* 4H-SiC, F_i-Sc_Si pair: HSE (remark: shallow levels aren't counted) max. stable charge state 1 e, lower limit of the stable charge-state range -2 e
* zincblende ZnTe, Vac_Zn-N_Te pair: HSE (remark: N_Te–v_Zn(+2) can rearrange into a lower defect; the host may rearrange around N_Te–v_Zn(+2); N_Te–v_Zn can rearrange into a lower defect; shallow levels aren't counted) max. stable charge state 2 e
* wurtzite ZnO (space group P6_3mc, #186), Vac_O-Sn_Zn pair: HSE (remark: Sn_Zn–v_O(+4) may not be converged; shallow levels aren't counted) max. stable charge state 4 e
* alpha-Al2O3 (space group R-3c), Cl on O's site next to N on O's site: HSE (remark: Cl_O–N_O(+4) may not be converged; the host may rearrange around Cl_O–N_O(+4); shallow levels aren't counted) max. stable charge state 4 e
* sinoite (Si2N2O), N_O-N_O pair: HSE (remark: shallow levels aren't counted) max. stable charge state 2 e, lower limit of the stable charge-state range -2 e
* quartz-type GeO2, Vac_O-Hf_Ge pair: HSE (remark: shallow levels aren't counted) max. stable charge state 2 e, lower limit of the stable charge-state range 0 e
* diamond cubic Si (space group Fd-3m), Sn on Si's site next to interstitial H: HSE (remark: shallow levels aren't counted) max. stable charge state 1 e, lower limit of the stable charge-state range -1 e
* ZB GaAs, Zn_Ga-Ga_As pair: HSE (remark: shallow levels aren't counted) max. stable charge state 1 e, lower limit of the stable charge-state range -2 e
* InGaZnO4 (space group P2/m), Hf on In's site next to a vacancy of O, an ordered alloy: HSE (remark: shallow levels aren't counted) max. stable charge state 3 e, lower limit of the stable charge-state range 1 e
* diamond (C), Vac_C-B_C pair: HSE (remark: shallow levels aren't counted) max. stable charge state 1 e
* beta-Si3N4 (space group P63/m), Mg on Si's site next to Si on N's site: HSE (remark: shallow levels aren't counted) max. stable charge state 3 e, lower limit of the stable charge-state range -3 e
* cubic Y2O3 (space group Ia-3), Al on Y's site next to N on O's site: HSE (remark: shallow levels aren't counted) max. stable charge state 4 e, lower limit of the stable charge-state range -1 e
* 2H-WS2 (space group P63/mmc), C on S's site next to Re on W's site: HSE (remark: shallow levels aren't counted) max. stable charge state 0 e, lower limit of the stable charge-state range -1 e
* zircon (ZrSiO4), La_Zr-Al_Si pair: HSE (remark: Al_Si–La_Zr(+2) can rearrange into a lower defect; the host may rearrange around Al_Si–La_Zr(+2); shallow levels aren't counted) max. stable charge state 2 e
* wurtzite AlN (space group P63mc), S on N's site next to Y on Al's site: HSE (remark: shallow levels aren't counted) max. stable charge state 1 e, lower limit of the stable charge-state range 0 e
* zincblende ZnS (space group F-43m, #216), Cl_S-Ag_Zn pair: HSE (remark: shallow levels aren't counted) max. stable charge state 1 e, lower limit of the stable charge-state range 0 e
* alpha-quartz SiO2 (space group P3_221, #154), Cu_i-C_O pair: HSE (remark: C_O–Cu_i(+3) may not be converged; the host may rearrange around C_O–Cu_i(+3); shallow levels aren't counted) max. stable charge state 3 e
* zircon-type HfSiO4, P_Si-B_Si pair: HSE (remark: shallow levels aren't counted) max. stable charge state 2 e
* wurtzite GaN (space group P6_3mc, #186), Mn_Ga-As_N pair: HSE (remark: shallow levels aren't counted) max. stable charge state 2 e, lower limit of the stable charge-state range -1 e
* monoclinic ZrO2 (space group P2_1/c, #14), Ge_Zr-Ga_Zr pair: HSE (remark: the host may rearrange around Ga_Zr–Ge_Zr(+2); shallow levels aren't counted) max. stable charge state 2 e
* cubic Sc2O3 (space group Ia-3, #206), N_O-N_O pair: HSE (remark: the host may rearrange around N_O–N_O(+4); shallow levels aren't counted) max. stable charge state 4 e
* bixbyite In2O3 (space group Ia-3), Mo on In's site next to Si on In's site: HSE (remark: shallow levels aren't counted) max. stable charge state 4 e, lower limit of the stable charge-state range 2 e
* baddeleyite-type HfO2, Zr_Hf-Y_Hf pair: HSE (remark: shallow levels aren't counted) max. stable charge state 1 e, lower limit of the stable charge-state range -1 e
* diamond-cubic Ge (space group Fd-3m), Ga on Ge's site next to N on Ge's site: HSE (remark: shallow levels aren't counted) max. stable charge state 0 e, lower limit of the stable charge-state range -2 e